Q: What does RPBE at r²SCAN's lattice give for interstitial O in HfZrO4 (space group Pc) (polar orthorhombic phase, Hf and Zr in alternate (001) planes, charge 0, at a 3-fold site of O, C1 symmetry) (remark: the structure may be metastable in r2SCAN)?
A: The bond length O-O (at the defect) is 1.462 Å.

Task: estimate the PBEsol at r²SCAN's lattice result for a defect pair of the oxygen self-interstitial and the oxygen self-interstitial in α-quartz SiO2 (defect charge -2, C1 point symmetry) (remark: further local modes may be missing).
Answer: bond length O-O (at the defect) 1.467 Å